Within r²SCAN, Heusler Co₂SiV is found to have a density of 7.33 g/cm³, an energy above competing phases of -59 meV/atom, a cohesive energy of 5.16 eV/atom and a states at Fermi level of 0.67 per eV per atom. C₂Ge₂V₃ [P6₃/mmc, hexagonal] (spin polarization neglected) was studied in r²SCAN, where its volume equals 12 Å³/atom. B1 zinc(II) oxide was studied in r²SCAN, where its formation energy equals -1.5 eV/atom. In experiments on ZnO (zincite, P63mc), the formation enthalpy is -348.28 kJ/mol (298 K). Within HSE06+D3, AsGa₃P₂ [Cmc2₁, orthorhombic] is found to have a calculated least direct gap of 2.00 eV, a calculated band gap with spin-orbit coupling of 1.94 eV, a density of 4.68 g/cm³ and an energy above competing phases of 15 meV/atom.